At the MACE-MPA-0 (machine-learned potential) level, Ba3ReO6 [I4/m] shows a heat of formation of -2.49 eV/atom.
At the DFT-PBEsol level, monoclinic Bi3AsSe3 [P21/m] shows a heat of formation of -0.22 eV/atom.
According to DFT (r2SCAN), monoclinic MnSn2O2Cl2 [C2/m] (remark: not the ground state; doubtful: it includes the strain energy of another functional's geometry) has a heat of formation of -1.50 eV/atom.
At the hybrid DFT (HSE06) level, tetragonal RbCaF3 (rubidium calcium fluoride) [P4/mbm] shows a heat of formation of -3.57 eV/atom.
According to MACE-MPA-0 (machine-learned potential), CeHg [Pm-3m] has a heat of formation of -0.28 eV/atom.
According to DFT-PBEsol, hexagonal Sr3Pt [P6322] has a heat of formation of -0.50 eV/atom.
According to r2SCAN+D3(BJ), orthorhombic TaMo2WSe8 [Pmm2] has a heat of formation of -0.75 eV/atom.
At the DFT-PBEsol level, rhombohedral Fe4Co3 [R-3m] shows a heat of formation of -0.02 eV/atom.
According to BEEF-vdW, rhombohedral LaY2Fe8Ni [R3m] (remark: doubtful: it includes the strain energy of another functional's geometry) has a heat of formation of -0.06 eV/atom.
At the WC level, tetragonal Cs2NiCl5 [I4mm] (remark: doubtful: it includes the strain energy of another functional's geometry) shows a heat of formation of -1.35 eV/atom.
According to PET-OMAD-S (machine-learned potential), Ba2SnBi2 [P4/mbm] has a heat of formation of -0.72 eV/atom.
According to HSE06+D3(BJ), Cu2MoCl6 [R3] (remark: doubtful: it includes the strain energy of another functional's geometry) has a heat of formation of -0.84 eV/atom.
At the DFT (r2SCAN) level, monoclinic CuBS2 [P21] shows a heat of formation of -0.40 eV/atom.
According to DFT (r2SCAN), tetragonal Ti4Co4Cu4Ga2AlIn [I-42m] has a heat of formation of -0.28 eV/atom.
At the BEEF-vdW level, hexagonal Hf2GaC [P63/mmc] (remark: doubtful: it includes the strain energy of another functional's geometry) shows a heat of formation of -0.78 eV/atom.
At the DFT-PBEsol level, AuAsTe [C2/m] shows a heat of formation of 0.00 eV/atom.
At the DFT (LDA) level, orthorhombic Sc2MnRh3 [Cmmm] (remark: doubtful: it includes the strain energy of another functional's geometry) shows a heat of formation of -0.68 eV/atom.
According to hybrid DFT (HSE06), tetragonal In3Al2AsSb4 [I-4m2] has a heat of formation of -0.26 eV/atom.
At the PET-MAD-S 1.6 (machine-learned potential) level, monoclinic Al3BP4 [Cm] shows a heat of formation of -0.50 eV/atom.
According to vdW-DF-cx, In5CP3N [Cm] (remark: doubtful: it includes the strain energy of another functional's geometry) has a heat of formation of 0.38 eV/atom.
According to DFT (r2SCAN), orthorhombic CeIrSb [Pnma] has a heat of formation of -0.97 eV/atom.
At the vdW-DF3-opt1 level, trigonal MgCd2ZnSe4 [P3m1] (remark: doubtful: it includes the strain energy of another functional's geometry) shows a heat of formation of -0.74 eV/atom.
According to DFT-PBEsol, tetragonal HfNb4N5 [I4/m] has a heat of formation of -1.36 eV/atom.
At the DFT (r2SCAN) level, monoclinic La2BiSbO8 [C2] shows a heat of formation of -2.40 eV/atom.